{"formula": "LiVPt2", "sg": "P4/mmm", "xc": "PBEsol", "average volume per atom [Å^3/atom]": 13.3}
{"formula": "V2Re2Mo3", "sg": "No. 12", "xc": "PBEsol", "average volume per atom [Å^3/atom]": 14.4}